When the reaction Ru(EtCp)2 → C14H17Ru* + H* (by C-H scission; Ru(EtCp)2 = bis(ethylcyclopentadienyl)ruthenium) at a full inhibitor layer of phenylphosphonic acid (bound by PhPO3H2 → PC6H6O3* + ½ H2; 1.9 per nm²), less one molecule per cell, on bare Ru(0001) (1.57 nm² cell) is calculated with r²SCAN+rVV10, the partial charge of the reacting Ru atom at the transition state from Bader analysis is 0.08 e, the partial charge of the reacting C atom at the transition state from Bader analysis is -0.30 e and the partial charge of the reacting H atom at the transition state from Bader analysis is 0.01 e.
When the reaction CoCp2 → C10H9Co* + H* (by C-H scission, and then H2O leaves to the gas, taking the surface's OH with it; CoCp2 = bis(cyclopentadienyl)cobalt) on OH-terminated disordered RuO2 layer on Ru(0001) at 3.8 OH/nm², modelling native ruthenium oxide (1.57 nm² cell) is calculated with r²SCAN+rVV10 (remark: one patch of a glass that a learned potential made), the partial charge of the reacting Ru atom at the transition state from Bader analysis is 1.30 e, the partial charge of the reacting O atom at the transition state from Bader analysis is -1.14 e, the partial charge of the reacting C atom at the transition state from Bader analysis is -0.30 e and the partial charge of the reacting H atom at the transition state from Bader analysis is 0.51 e.
When the reaction Ru(tmm)(CO)3 → Ru(tmm)(CO)2* + CO* (Ru(tmm)(CO)3 = tricarbonyl(trimethylenemethane)ruthenium) at a full inhibitor layer of (dimethylamino)trimethylsilane (bound by SiMe3(NMe2) → SiC4H12N* + CH3*; 1.1 per nm²) on bare WC(0001), ending in W (0.88 nm² cell) is calculated with r²SCAN+rVV10, the partial charge of the reacting Ru atom at the transition state from Bader analysis is 0.35 e and the partial charge of the reacting C atom at the transition state from Bader analysis is 0.37 e.
We ran r²SCAN+rVV10 on the reaction Ru(EtCp)* + H2 → RuH* + EtCpH on β-Si3N4(0001) with 6.0 OH and 6.0 NH per nm², carrying the product of O-H* + Ru(EtCp)(NC4H4) → O-Ru(EtCp)* + pyrrole (1.50 nm² cell) (remark: the saddle may be that of another motion; the slab has a lower form) and found that its partial charge of the reacting Ru atom at the transition state from Bader analysis is 0.88 e.
We ran r²SCAN+rVV10 on the reaction Ru(CO)3(tmm·H)* + H2 → Ru(CO)2(tmm·H)(H2)* + CO on amorphous MoO3 with 4.1 OH per nm² (a model of molybdenum's native oxide), carrying the product of O-H* + Ru(tmm)(CO)3 → O-Ru(CO)3(tmm·H)* (1.46 nm² cell) (remark: one patch of a glass that a learned potential made) and found that its partial charge of the reacting Ru atom at the transition state from Bader analysis is 1.00 e and its partial charge of the reacting C atom at the transition state from Bader analysis is 1.19 e.
When the reaction Ru(tmm)(CO)3 → Ru(tmm)(CO)2* + CO* (Ru(tmm)(CO)3 = tricarbonyl(trimethylenemethane)ruthenium) at a full inhibitor layer of butanoic acid (bound by nPrCOOH → C4H7O2* + ½ H2; 6.1 per nm²), less one molecule per cell, on bare Cu(111) (1.48 nm² cell) is calculated with r²SCAN+rVV10 (remark: an unconfirmed saddle; the inhibitors move aside, over an unknown barrier), the partial charge of the reacting Ru atom at the transition state from Bader analysis is 0.65 e and the partial charge of the reacting C atom at the transition state from Bader analysis is 0.93 e.
We ran r²SCAN+rVV10 on the reaction Ru(acac)(CO)2* + H2 → RuH(CO)2* + Hacac on Cu2O(100) with 5.6 bridging OH per nm² (a model of copper's native oxide), carrying the product of O-H* + Ru(acac)2(CO)2 → O-Ru(acac)(CO)2* + Hacac (1.43 nm² cell) (remark: the precursor's own reaction is doubtful; the reference surface relaxed to a lower form; the surface rearranged as it relaxed) and found that its partial charge of the reacting Ru atom at the transition state from Bader analysis is 1.20 e.
When the reaction Ru(C5H5)Et(CO)* + H2 → RuH(C5H5)(CO)* + C2H6 on AlN(0001), with NH2 on three in four of the top Al atoms and NH3 on the rest, carrying the product of RuCpEt(CO)2 → Ru(C5H5)Et(CO)* + CO (1.00 nm² cell) is calculated with r²SCAN+rVV10 (remark: the polar slab has an unscreened field; the precursor's own reaction is doubtful), the partial charge of the reacting Ru atom at the transition state from Bader analysis is 0.70 e and the partial charge of the reacting C atom at the transition state from Bader analysis is -0.11 e.